According to r2SCAN meta-GGA, MnZn$_{11}$Ga (Cm, No. 8) has a mean nearest-neighbour (NN) distance of gallium for a coordination number of 11 of 2.842 Å and a mean nearest-neighbour (NN) distance of zinc for a coordination number of 11 of 2.753 Å.
According to r2SCAN meta-GGA, Co$_6$Al$_5$Ga$_3$ (Pm, No. 6) has a mean nearest-neighbour (NN) distance of gallium for a coordination number of 11 of 2.613 Å and a mean nearest-neighbour (NN) distance of aluminum for a coordination number of 11 of 2.597 Å.